Simulation summary

monoclinic Co3C2Se2O10 (space group C2/m), neutral vacancy on the cobalt sublattice (site 2 of 2), 34-atom cell by DFT-r2SCAN → total spin magnetic moment of the cell 17 μB, maximum local spin moment 2.930 μB
hexagonal H4FeNBr3 (space group P63), sulfur dopant on a nitrogen site, 1 in 4 by DFT-r2SCAN → total spin magnetic moment of the cell 15 μB, maximum local spin moment 3.618 μB